Task: estimate the r²SCAN+rVV10//rev-vdW-DF2 result for the reaction Ru(EtCp)(dmpd)* → Ru(CH3C(CH)CHC(CH2)CH3)(EtCp)* + H* on Ru(0001) precovered with 5.0 H per nm² (1.59 nm² cell, dmpd: 2,4-dimethylpentadienyl) (remark: the same calculation in rev-vdW-DF2 missed its lab check on clean surfaces' barriers; the search may have missed a lower arrangement of the layer; any barrier to entering the layer is left out).
Answer: apparent activation energy relative to the gas-phase reactant -1.44 eV

Task: estimate the rev-vdW-DF2 result for the reaction MoCp(CO)2(NO)* → Mo(cyclo[CCHCHCHCH])(CO)2(NO)* + H* on Mo(110) precovered with 11.4 H per nm² (1.75 nm² cell) (remark: this method missed its lab check on clean surfaces' barriers; the barrier may be too high, as the path starts above the reactants' lowest state).
Answer: apparent activation energy relative to the gas-phase reactant -3.48 eV and change in transition-state energy from the clean surface, with both energies relative to the gas 0.66 eV

Task: estimate the optB88-vdW//rev-vdW-DF2 result for the decomposition of surface-bound CH3CHCH2 to surface-bound CH2CHCH2 and H on Rh(111) with 4.0 coadsorbed CH3C per nm² (1.01 nm² cell) (remark: the same calculation in rev-vdW-DF2 missed its lab check on clean surfaces' barriers; any barrier to entering the layer is left out).
Answer: apparent activation energy relative to the gas-phase reactant -0.61 eV

Task: estimate the optB88-vdW//rev-vdW-DF2 result for the reaction HCl* → Cl* + H* on Si-terminated C54-TiSi2(111) precovered with 10.3 Cl per nm² (1.36 nm² cell) (remark: the same calculation in rev-vdW-DF2 missed its lab check on clean surfaces' barriers; the layer has a lower arrangement that the search missed; the surface itself rearranges; counts from the reactant's rearranged layer; may include a further rebuilding of the surface; the saddle is mainly another motion than the bond's breaking).
Answer: apparent activation energy relative to the gas-phase reactant 0.46 eV and change in transition-state energy from the clean surface, with both energies relative to the gas 0.61 eV

Task: estimate the RPBE//rev-vdW-DF2 result for the reaction Ir(EtCp)(chd)* → Ir(EtCp)* + chd* on Ir(211) precovered with 1.6 (EtCp) per nm² (1.82 nm² cell, chd: 1,3-cyclohexadiene).
Answer: apparent activation energy relative to the gas-phase reactant 1.66 eV